{"formula": "Cu", "sg": "Fm-3m", "case": "under a constant hydrostatic pressure of 8 GPa, in tension along [111], other stresses relaxed, stress and strain counted from the hydrostatic state", "xc": "DFT-r2SCAN", "remark": "past the first instability in r2SCAN", "strain enthalpy (at 27.5% tensile strain) [meV/atom]": 403.4, "strain enthalpy (at 30% tensile strain) [meV/atom]": 452.3}
{"formula": "aluminum nitride", "sg": "P63mc", "case": "hexagonal wurtzite, (0001)[1-100] shear superimposed on a constant hydrostatic tensile preload of 2 GPa, other stresses relaxed, stress and strain zeroed after preloading", "xc": "DFT-r2SCAN", "strain enthalpy (at 21% shear strain) [meV/atom]": 158.0, "strain enthalpy (at 24.5% shear strain) [meV/atom]": 206.8, "strain enthalpy (at 28% shear strain) [meV/atom]": 258.1, "strain enthalpy (at 29.6% shear strain) [meV/atom]": 282.0, "strain enthalpy (at 31.5% shear strain) [meV/atom]": 309.9, "strain enthalpy (at 35% shear strain) [meV/atom]": 357.8}